formula	symmetry	method	volume [Å³/atom]
La8Ge5Te	I-4	PBEsol	28.4
Ti4CrBi2	I4/mcm	r²SCAN	20.2